Calculated properties

Calculations on an O atom (bonded to 2 In and 1 Zn; 3.10 Å from the defect) at interstitial H (charge +1; as a hydroxyl; nearest metals Zn at 2.6 Å, Zn at 2.6 Å, In at 2.8 Å, In at 2.9 Å and Ga at 3.2 Å) in amorphous InGaZnO4 of low density (5.24 g/cm³) with LAK on r2SCAN geometries (remark: such values missed their lab check; a learned potential made the glass) yield a ¹⁷O QCC (C_Q) of 5.01 MHz.